crystal; space group; case; functional; remark; static dielectric constant; expt.
Na2YSbTe4; P2/m; -; r2SCAN; -; 36.6; -
AlPS3Se; P1; +0.8% biaxial strain in the (001) plane; r2SCAN; -; 7.2; -
ScLiS2; R3m; -; r2SCAN; -; 13.6; -
BaScGaTe4; P-42m; -; PBEsol; -; 11.8; -
Mg2ZnCdHf2O8; Imm2; -; PBEsol; -; 15.1; -
HgTl2F2; I4/mmm; -; PBEsol; doubtful; 12.6; -
MgCd2HgS4; Pm; -2.4% uniaxial strain along [001]; r2SCAN; -; 10.0; -
Lu2Al2GaN5; R-3m; -2.4% uniaxial strain along [1-100]; PBEsol; -; 40.4; -
ScInAl2N4; C2/m; -; PBEsol; -; 31.0; -
tungsten dinitride; P-6m2; -2.4% biaxial strain in the (10-10) plane; PBEsol; -; 13.3; -
barium aluminum tantalate; Fm-3m; at 8 GPa; LDA; -; 18.8; -
6H-carborundum; -; +3% biaxial strain in the (11-20) plane, other dimensions held; PBEsol; -; 11.0; unstrained SiC (6H, P63mc): static permittivity = 9.7
BiGaO2S; P4mm; -; r2SCAN; -; 28.6; -
CsKRb2Li4Te4; I4mm; +0.75% biaxial strain in the (001) plane; r2SCAN; -; 8.4; -
Cd2AlIn3O8; R-3m; -; r2SCAN; -; 10.5; -
ScGaO3; Pcca; -; r2SCAN; -; 19.5; -
HgZn2S3; P63mc; -; PBEsol; doubtful; 11.7; -
ZnInAlSe3S; P1; -; PBEsol; -; 10.1; -
BeCdZn2Se4; R3m; -; r2SCAN; -; 9.5; -
Rb2LiRhBr6; P-3m1; -; r2SCAN; -; 7.7; -
MgSiS3; R-3; -; r2SCAN+D3(BJ)-ATM; -; 13.2; -
Mg2SO; Cmmm; -; PBEsol; -; 6.9; -
K2YBiSeS3; Pm; -; PBEsol; -; 19.6; -
Cd2Zr3O8; C2/m; -2.4% uniaxial strain along [001]; PBEsol; -; 18.9; -
FrAgCu2Se2; C2/m; -1% biaxial strain in the (010) plane; r2SCAN; -; 6.5; -
Mg5Se2Te3; I-4m2; +1.6% uniaxial strain along [001]; PBEsol; -; 7.8; -
Ba4Tl3InBi4; Cm; -; PBEsol; doubtful; 20.3; -
Sc2TaNbO8; P2; -; r2SCAN; -; 23.7; -
CsRbCa2P2; P4mm; -; PBEsol; -; 13.0; -
BaSr3SbBr5; Imm2; -1.6% biaxial strain in the (010) plane; r2SCAN; -; 8.2; -
CaMgS2; Cmcm; -; PBEsol; -; 21.0; -
pyrite platinum dinitride; -; -; r2SCAN+D3(BJ)-ATM; -; 18.9; -